## Cu3BS3 [Cmc21]
GGA-PBE results
energy of formation: -0.15 eV per atom

## U4Ru7Sb6 [Im-3m]
GGA-PBE results
energy of formation: -0.29 eV per atom

## HgFe2VO6 [P-1]
r²SCAN+U results
energy of formation: -1.67 eV per atom

## Li6Al3As [P-3m1]
GGA-PBE results
energy of formation: -0.37 eV per atom